formula; symmetry; system; functional; result
Ge2SiSn; Pm; +1.5% [001]/[010] shear strain; DFT (PBE); "strain energy 0.635 meV atom⁻¹; σ_shear 0.532 GPa"
Mg2O3Zn; P-3m1; [0001] axis strained uniaxially by -1%; DFT (PBE); "strain energy 0.948 meV atom⁻¹; applied uniaxial stress (σ > 0 for tension) -2.821 GPa"